Computed values

[HSE06 on r2SCAN+rVV10 geometries] MoTe2 (2H polytype, P63/mmc) containing 5.4×10²⁰ S atoms per cm³ on 2.08% of its Te lattice sites, bulk layered crystal, periodic array of neutral dopants, at the undoped r2SCAN+rVV10 lattice, no spin-orbit coupling (remark: not checked against measurements): host-band free-carrier count per dopant = 0.00, calculated host bandgap before doping = 1.180 eV, calculated occupied–unoccupied gap of the doped cell on the sampled k-grid = 1.176 eV
[HSE06 on r2SCAN geometries] Zn2SnO4 (P4122) with Mo on 12.5% of the Zn sites (3.1×10²¹ cm⁻³), periodic array of neutral dopants, site beside 6 O, at the undoped r2SCAN lattice, no spin-orbit coupling (remark: not checked against measurements; unreliable, as the coarse k-mesh may polarize the carriers falsely): magnetic moment per dopant atom = 2.95 Bohr magnetons, μ(Mo) = 2.53 Bohr magnetons, mag. moment on the atoms bonded to Mo = 0.11 Bohr magnetons
[r2SCAN+rVV10//rev-vdW-DF2] CH3CH(CH3)OH* → CH3CH(CH2)OH* + H* on acac-precovered Ir(111) (3.1 acac/nm²), 1.61 nm² cell, acac: acetylacetonate (remark: the same calculation in rev-vdW-DF2 missed its lab check on clean surfaces' barriers; the layer has a lower arrangement that the search missed; the layer rearranges into a higher form than its reference, and a lower one may exist; the search may have missed a lower arrangement of the layer): activation energy (Ea) relative to the adsorbed reactant state = 1.38 eV, ETS relative to the gas-phase reactant = 0.58 eV
[HSE06 on r2SCAN geometries] wz-CdSe (P6_3mc) with 2.78% I substitution on the Se sublattice, 4.9×10²⁰ cm⁻³, periodic array of neutral dopants, at the undoped r2SCAN+rVV10 lattice, no spin-orbit coupling (remark: not checked against measurements): v_doped/v_undoped (band velocity at the Fermi surface, supercell folding corrected) = 1, spectral weight retained by the unfolded band at EF = 99 %, I character of the band at the Fermi surface = 1.2 %, Fermi-surface band character from the original atom on the dopant site, before substitution = 1.5 %